Calculated properties

crystalline Tc on amorphous Al2O3 with 2 O/nm² between them by r2SCAN with HSE06 band edges (remark: a learned potential made the glass; doubtful) → barrier height ΦBp 3.884 eV
Ca3Mn in contact with amorphous SiO2 by r2SCAN with HSE06 band edges (remark: a learned potential made the glass; doubtful) → barrier height ΦBp 6.233 eV
GaN–amorphous La0.7Si0.3O1.2N0.3 interface by r2SCAN with hybrid band edges (remark: a learned potential made the glass) → hole tunneling barrier -0.402 eV
GaN–amorphous Zn0.8Si0.2O0.73N0.31 interface by r2SCAN with hybrid band edges (remark: a learned potential made the glass) → hole tunneling barrier 0.025 eV
GaN–amorphous Ti0.7Ta0.3O1.56N0.39 interface by r2SCAN with hybrid band edges (remark: a learned potential made the glass) → hole tunneling barrier 0.157 eV
crystalline ZrC in contact with amorphous Al2O3 by r2SCAN with HSE06 band edges (remark: a learned potential made the glass; doubtful) → barrier height ΦBp 3.817 eV
crystalline Ti3YN4 in contact with amorphous HfO2, interfacial oxygen 2 nm⁻² by r2SCAN with HSE06 band edges (remark: a learned potential made the glass; doubtful) → barrier height ΦBp 3.716 eV
SnTi in contact with amorphous HfO2 by r2SCAN with HSE06 band edges (remark: a learned potential made the glass; doubtful) → barrier height ΦBp 4.10 eV